When a Be–N defect pair (Be_{B}–N_{B}) in h-BN (at the measured lattice, charge +1, atom: B with 3 N at 1.42 to 1.51 Å, 2.5 Å from the defect) is calculated with HSE06 ΔSCF on r2SCAN geometries (remark: such values missed their lab check, which had only other elements), the B 1s core-level shift relative to the perfect crystal is 1.93 eV.